First-principles data

o-HfO2 (Pca2_1, no. 29), Ti–Zr complex (TiHf–ZrHf), charge -2, spin 1, about C1 symmetry, nucleus: O with 1 Zr at 2.03 Å, 1 Hf at 2.04 Å and 1 Ti at 2.15 Å, 2.15 Å from the atom with the most spin | r2SCAN on HSE06 geometries (remark: the electron may be partly the host's own; the sign means little, as η is near 1) | ¹⁷O quadrupole coupling constant 1.07 MHz
hexagonal GaN, B–Mn complex (BGa–MnGa), charge 0, spin 2, about C1 symmetry, nucleus: Ga with 4 N at 1.95 to 1.96 Å, 3.18 Å from the atom with the most spin | r2SCAN on HSE06 geometries (remark: the isotropic part lacks core polarization; in a test radical the isotropic part was over 25% off the all-electron value) | A_iso(⁶⁹Ga) 15.5 MHz | dipolar hyperfine coupling T(⁶⁹Ga) (A∥ = A_iso + 2T) 0.71 MHz
V_O with added H near the a-Al2O3/a-SiO2 interface, in the amorphous Al2O3, 2.1 Å away from interface 1 | HSE06 (remark: one site in one model; the defect moves or rebonds away from this site) | total spin magnetic moment (q = -1) 0.00 Bohr magnetons | d(H–Al), shortest bond of the H atom, q = -1 1.581 Å | Q(H) from IAO analysis, charge state -1 -0.20 e
reaction WOCl4(thf)(g) + e⁻ → WCl4(thf)(g) + O⁻(g), thf: tetrahydrofuran | r2SCAN-D4//ωB97X-D3(BJ) (remark: not checked against measurements) | Eth (thermochemical, 0 K) 4.76 eV
bare anatase TiO2(101), surface Ti atom (bonded to 5 O and H; 0.8 Å below the adsorbate-free surface's top heavy atom) beside intact adsorbed SiHMe3, coverage 0.86 per nm² | r2SCAN ΔSCF on r2SCAN+rVV10 geometries (remark: its lab check passed, but had no case like this; its calibration, in a metal, may not carry over; less sure for a transition metal in a compound) | Ti 2p3/2 binding energy (referenced to the vacuum level of the adsorbate-free surface, calibrated to one measured line) 463.28 eV
amorphous In-Ga-Zn oxide (In:Ga:Zn = 2:1:1), O atom (neighbours Ga at 1.86 Å (which has 5 O), Ga at 1.88 Å (5 O), Zn at 2.10 Å (4 O), In at 2.14 Å (6 O)), defect-free, quenched sample 8, 1 eV broadening, energy scale calibrated to ZnO's measured peak | r2SCAN with a full core hole (remark: such values missed their lab check; a learned potential made the glass) | O K-edge absorption onset at a cross section of 0.25 Mb 533.05 eV | center of mass of the O K-edge XAS spectrum between 528 and 548 eV 538.89 eV | energy of the 1st of 2 peaks in the oxygen K-edge X-ray absorption spectrum 534.9 eV | energy of the 2nd of 2 maxima in the oxygen K-edge X-ray absorption spectrum 537.7 eV
an O vacancy with added 2 H near the interface of La-doped HfO2/SiO2 on Si(001), 0.2 Å into the amorphous HfO2 from interface 2, the first interface of SiO2 with HfO2 | r2SCAN (remark: one site in one model; includes a wider rearrangement of the stack; a lower structure may be missing; not checked against measurements) | ΔE_pass (molecular H2 reference, EF at Si midgap, negative if exothermic) 0.32 eV
CH3C(CH3)O(ads) on Pt(111) | RPBE//rev-vdW-DF2 (remark: the same calculation in rev-vdW-DF2 missed its lab check) | adsorbate binding energy (negative = attractive) 0.15 eV | formation energy E_f with respect to gaseous CH4, H2O and H2 3.33 eV
reaction Hf(N(CH3)2)CpN* → Hf(N(CH3)2)(Cp)* + N* on Hf/N-terminated HfN(100) | r2SCAN+rVV10//rev-vdW-DF2 (remark: this method puts whole depositions too far uphill) | reaction energy at infinite separation of the adsorbed species 2.23 eV
Si(111) surface with all other surface sites capped by H, reaction I* + H* → HI(g) (recombinative desorption) at two neighbouring top atoms (Ge-I and Ge-H), 1.15 nm² simulation cell | r2SCAN+rVV10 (remark: not checked against measurements) | reaction energy including product desorption 2.81 eV
short-circuited RhAl(110)/wurtzite AlN(0001)/RhAl(110) capacitor, 8 cation planes thick, CsCl-type RhAl strained to fit the film, abrupt single-domain model, polarized from bottom to top, with one N moved from the film's outermost layer into the electrode at the bottom interface, one per 83 Å², neutral cell, planes counted from the interface that the polarization points away from | r2SCAN+rVV10 (remark: not checked against measurements; the electrode is strained by up to 6.4%; an electrode reconstructed) | ΔE_band relative to EF at cation plane no. 7 (defective − defect-free) 0.02 eV | ΔE_band relative to EF at cation plane no. 8 (defective − defect-free) 0.02 eV
a-SiO2 with a low mass density, one NO molecule | transition-state theory on PBE0-D3(BJ) on r2SCAN+rVV10 geometries (remark: not checked against measurements; the glass is a bond-switching model; the search can miss sites where the gas takes an electron or reacts; uncertain by an order of magnitude or more; a real film may be far more permeable; in some cells what the saddle joins is unconfirmed, or the top is approximate, as no saddle converged) | log10 P (P in mol m⁻¹ s⁻¹ Pa⁻¹, dilute gas, 25 °C, median of 5 cells) -12.1 | log10 P (P in mol m⁻¹ s⁻¹ Pa⁻¹, dilute gas, 200 °C, median of 5 cells) -12.7 | log10 P (P in mol m⁻¹ s⁻¹ Pa⁻¹, dilute gas, 400 °C, median of 5 cells) -12.9 | log10 P (P in mol m⁻¹ s⁻¹ Pa⁻¹, dilute gas, 900 °C, median of 5 cells) -13.0
fluorine-passivated α-Al2O3(0001) with 10.2 fluorine atoms per nm², reaction AlBr* + F* + SiBr4(g) → AlBr2* + SiFBr3(g) at a top Al atom (originally bonded to 3 F and 3 O), with surface reconstruction, 1.37 nm² surface cell | rev-vdW-DF2//r2SCAN+rVV10 (remark: not checked against measurements; the surface has many rebuilt forms, and lower ones may exist) | ΔE_rxn for the ligand-uptake step -0.01 eV
Si-terminated NiSi2(111) with 10.4 Si per nm² preadsorbed plus adsorbed atomic Cl, periodic surface cell of 1.15 square nanometres | RPBE//rev-vdW-DF2 (remark: the same calculation in rev-vdW-DF2 missed its lab check on clean surfaces) | adsorbate binding energy (negative = attractive) -3.40 eV | adsorption energy relative to that on the clean surface (positive = destabilized) -0.19 eV
clean Rh(111), reaction Me* → CH2* + H* (ligand's decomposition on a metal; following CH4 → Me* + H), 0.99 nm² simulation cell | r2SCAN+rVV10 (remark: r2SCAN+rVV10's magnetism here may be an artefact) | R(C-H) in the transition-state geometry, bond broken 1.59 Å | lower bound on the imaginary frequency of the transition state 816 cm^-1
atomic I adsorbed on Ni/Si-terminated NiSi(111) precovered with 1.3 iPr-amd per nm², 1.54 nm² cell, iPr-amd: N,N'-diisopropylacetamidinate | rev-vdW-DF2 (remark: this method missed its lab check on clean surfaces; the layer rearranges into a higher form than its reference, and a lower one may exist) | adsorbate binding energy (negative = attractive) -2.59 eV